Simulation summary

- Ca2FePdH6 [No. 12]: Boltzmann transport at a constant relaxation time (r2SCAN's bands fitted to HSE06's, with spin-orbit coupling) m*_cond (p = 10²¹ cm⁻³, T = 600 K) 3.05 m₀, Seebeck coefficient at 600 K and a hole concentration of 10²¹ cm⁻³ in the constant relaxation time approximation 170 μV K⁻¹, thermoelectric power factor (PF) anisotropy ratio, best/worst axis, with electron doping optimized for the best axis (T = 600 K) 1.1, p-type PF_best/PF_worst at 600 K and the optimal doping for the best axis 2.7, Fermi surface complexity factor at an electron concentration of 10²¹ cm⁻³ and 600 K 2.8, complexity factor Nv*K* for p-type doping of 10²¹ carriers/cm³ at 600 K 1.3
- Cs4Au3Cl [I4/mmm]: Boltzmann transport at a constant relaxation time (r2SCAN's bands fitted to HSE06's, with spin-orbit coupling) m*_cond (p = 10²¹ cm⁻³, T = 600 K) 1.31 m₀, Seebeck coefficient at 600 K and a hole concentration of 10²¹ cm⁻³ in the constant relaxation time approximation 111 μV K⁻¹, thermoelectric power factor (PF) anisotropy ratio, best/worst axis, with electron doping optimized for the best axis (T = 600 K) 25.1, p-type PF_best/PF_worst at 600 K and the optimal doping for the best axis 3.1, Fermi surface complexity factor at an electron concentration of 10²¹ cm⁻³ and 600 K 1.4, complexity factor Nv*K* for p-type doping of 10²¹ carriers/cm³ at 600 K 2.0